First-principles data

| formula | symmetry | theory | calculated energy gap [eV] |
|---|---|---|---|
| Ti₂IrAg₂ | I4/mmm | r2SCAN meta-GGA | 0.00 |
| CsGaTeS | C2/c | HSE06 hybrid DFT | 3.09 |
| Sn₂TeSe₃ | R-3m | r²SCAN+rVV10 | 0.00 |
| Ba₈Ti₃Ta₄O₂₄ | P-3m1 | HSE06 hybrid DFT | 3.43 |
| Li₂PtSn | F-43m | r²SCAN+rVV10 | 0.00 |
| K₈Tl₃MgNbO₃F₁₂ | I4mm | HSE06 hybrid DFT | 3.00 |
| LaMg₂TaO₆ | Pc | r2SCAN meta-GGA | 4.58 |
| Ba₄MgTeO₈ | Cmmm | QSGW | 5.69 |